DFT results

Within PET-OMat-S (machine-learned potential), the (11-20) surface of hcp Y (P63/mmc) (5.4 Å film) is found to have a surface energy γ of 0.94 J/m^2.
Within RPBE, a (11-20)-oriented TiSiC2 surface (P3m1) (d_slab = 4.9 Å) (remark: doubtful: it includes the strain energy of another functional's geometry) is found to have a surface energy γ of 1.82 J/m^2.
An ultrathin sheet of WSTe (R3m) (1-layer) was studied in r2SCAN+D3(BJ) (remark: doubtful), where its conduction band minimum below the vacuum level equals 3.07 eV.
a (100)-oriented Li2VAlO4 surface (Pmmn) (d_slab = 8.1 Å) was studied in GGA-PBEsol, where its conduction band minimum below the vacuum level equals 2.37 eV.